Simulation summary

alpha-ThSi2-type lanthanum disilicide, temperature: 1200 / PET-MAD corrected by r2SCAN, by classical dynamics / mean linear thermal expansion coefficient from 300 to 1200 K by molecular dynamics with a DFT-corrected potential 15.3 ×10⁻⁶ K⁻¹